Calculations on orthorhombic Te2SO7(110) covered by cubic Laves phase YPt2(111) with r2SCAN+rVV10 yield a shortest interatomic distance across the interface of 2.10 Å and an interface dipole (ID) of -1.05 eV. With r2SCAN+rVV10, we obtain for hexagonal InN(11-20) covered by cubic ScSb(100) a shortest interatomic distance across the interface of 2.06 Å and an interface dipole (ID) of -0.07 eV. Calculations on orthorhombic Bi2TeO5(100) covered by hexagonal Zr(0001) with r2SCAN+rVV10 yield a shortest interatomic distance across the interface of 1.86 Å and an interface dipole (ID) of 0.33 eV. With r2SCAN+rVV10, we obtain for rhombohedral CdCN2(01-12) covered by hexagonal CrSb(0001) a shortest interatomic distance across the interface of 1.97 Å and an interface dipole (ID) of -0.14 eV. Calculations on cubic SrZrO3(110) covered by orthorhombic ScGe(010) with r2SCAN+rVV10 yield a shortest interatomic distance across the interface of 1.99 Å and an interface dipole (ID) of 0.05 eV. With r2SCAN+rVV10, we obtain for orthorhombic Gd3NbO7(010) covered by face-centered cubic Pd(100) a shortest interatomic distance across the interface of 2.05 Å and an interface dipole (ID) of 0.37 eV. Calculations on monoclinic CaTiSiO5(100) covered by face-centered cubic Pt(100) with r2SCAN+rVV10 yield a shortest interatomic distance across the interface of 2.07 Å and an interface dipole (ID) of 1.19 eV. Calculations on orthorhombic BaCu2S2(100) covered by D019 Ti3Al(0001) with r2SCAN+rVV10 yield a shortest interatomic distance across the interface of 2.40 Å and an interface dipole (ID) of -0.46 eV. Calculations on Pm-3m NbIr3(111) on P63/mmc WSe2(0001) with r2SCAN+rVV10 yield a shortest interatomic distance across the interface of 2.53 Å and an interface dipole (ID) of 1.04 eV. Calculations on tetragonal Ga2AsP(100) [zincblende (110)] covered by cubic BaNbO3(110) with r2SCAN+rVV10 yield a shortest interatomic distance across the interface of 1.97 Å and an interface dipole (ID) of -0.96 eV. Calculations on orthorhombic Ba2ZnAs2(010) covered by hexagonal TaSi2(10-10) with r2SCAN+rVV10 yield a shortest interatomic distance across the interface of 2.69 Å and an interface dipole (ID) of 1.88 eV. With r2SCAN+rVV10, we obtain for orthorhombic Cs2S3(110) covered by monoclinic CuAl(10-1) a shortest interatomic distance across the interface of 2.24 Å and an interface dipole (ID) of 1.01 eV.